Simulation summary

Formula & Space group & Case & Method & Remark & Result & experiment \\
\hline
Rb2KCrF6 & Fm-3m & (110) surface, 12.7 Å film & PW91 & - & magnetic moment 0.30 μ_B/atom & - \\
HfZrSe4 & C2/m & - & HSE06 hybrid DFT & doubtful: the step to a band edge, which was taken from another method's bands, may not hold here & calculated min. direct gap 0.774 eV & - \\
CsCl-type rubidium iodide & - & (110) surface plane, 12.3 Å film & HSE06 hybrid DFT & - & E_vac − E_CBM 1.44 eV & RbI (Fm-3m): electron affinity = 1.2 eV \\
stolzite (lead tungstate) & - & (001) surface plane, 11.9 Å film & PBE0@PBE & - & E_vac − E_VBM 8.25 eV & - \\